## Cl4 In1 K1 Pb1 (No. 107)
r2SCAN+rVV10 results
energy above the hull (EAH): 135 meV per atom
E_coh: 3.16 eV per atom
calculated density: 3.44 g/cc
DFT+SOC formation energy: -1.412 eV per atom

## Cu1 Ga2 Pd1 (No. 123)
DFT (r2SCAN) results
4d-projected electron count per Pd site in the occupied bands: 9.3
DOS-weighted average of E − EF over occupied Pd 4d states: -3.89 eV
3d-projected electron count per Cu site in the occupied bands: 9.7
DOS-weighted average of E − EF over occupied Cu 3d states: -3.73 eV
4s-projected electron count per Ga site in the occupied bands: 1.1
DOS-weighted average of E − EF over occupied Ga 4s states: -7.36 eV

## PbFeGe3O7(OH)2·H2O (P21/m)
r2SCAN+U results
C44: 42.2 GPa
C55: 44.5 GPa
C66: 45.1 GPa
C15: -4.5 GPa
C25: -6.0 GPa
C35: 7.9 GPa

## Au1 Cr1 O2 (No. 166)
r2SCAN+U results
mh (∥ ab): 0.52 m_0
c-axis hole effective mass: 4.0 m_0

## Cr3 Ir1 V4 (No. 123)
DFT (r2SCAN) results
shear modulus: 107 GPa
Young's modulus of elasticity: 263 GPa
Poisson's coefficient ν: 0.23
calculated density: 8.85 g/cc
B: 163 GPa
AU: 0.33

## CsCrCl3 (C2/c)
r2SCAN+U+rVV10 shifted to the HSE06 gap results
static refractive index n(0): 1.73
electronic contribution to the dielectric constant: 3.01
589 nm refractive index: 1.76
long-wavelength Δn: 0.037
birefringence value (Δn) at λ = 589 nm: 0.039
νd: 40

## C12H10Cl3N2Sb (No. 2)
r2SCAN+rVV10 results
electric field gradient Vzz at Sb: -15.6 ×10²¹ V/m²
asymmetry parameter η of the Sb EFG tensor: 0.38
Sb quadrupolar coupling constant CQ (absolute value): 205 MHz
frequency of the uppermost Sb NQR line: 59.9 MHz

## Sc3Zr3RuTe2 (P-62m)
DFT (r2SCAN) results
NN Sc–Ru separation: 2.62 Å
NN Zr–Te separation: 3.00 Å

## Br8 Cd2 Cs1 Np1 (No. 147)
r2SCAN+rVV10 results
unsigned on-site spin magnetic moment (Np, w/ SOC): 3.62 Bohr magnetons
total ms (with SOC): 3.88 μB per formula unit

## C2 Mn1 Ni1 Y1 (No. 119)
DFT (r2SCAN) results
theoretical VBM–CBM gap: 0.00 eV

## Br1 I5 Ti1 Tl2 (No. 107)
r2SCAN+rVV10 results
energy above the hull (EAH): 33 meV per atom
E_coh: 2.89 eV per atom
calculated density: 5.94 g/cc
DFT+SOC formation energy: -0.794 eV per atom

## Ag2 Al6 Ba1 (No. 123)
DFT (r2SCAN) results
interband imaginary permittivity ε″ at 0.5 eV: 127
interband imaginary permittivity ε″ at 0.75 eV: 60
interband imaginary permittivity ε″ at 1 eV: 50
interband imaginary permittivity ε″ at 1.25 eV: 25
interband imaginary permittivity ε″ at 1.5 eV: 22
interband imaginary permittivity ε″ at 2 eV: 30

## Ag1 Br6 O2 Os2 (No. 8)
r2SCAN+rVV10 results
mean Bader atomic volume of silver: 20.4 Å³
mean Bader atomic volume of osmium: 13.9 Å³
mean Bader atomic volume of oxygen: 11.9 Å³
mean Bader atomic volume of bromine: 29.7 Å³

## In2 Mg1 Sn1 (No. 99)
DFT (r2SCAN) results
In 5s contribution to N(EF) in states per eV per In atom: 0.13
In 5p contribution to N(EF) in states per eV per In atom: 0.32
Sn 5s contribution to N(EF) in states per eV per Sn atom: 0.094
Sn 5p contribution to N(EF) in states per eV per Sn atom: 0.51

## calcium disilicide (No. 186)
DFT (r2SCAN) results
electric field gradient Vzz at Ca: -0.03 ×10²¹ V/m²

## vanadium dioxide fluoride (No. 144)
DFT (r2SCAN) results
energy offset between the first and second valence bands: 0.00 eV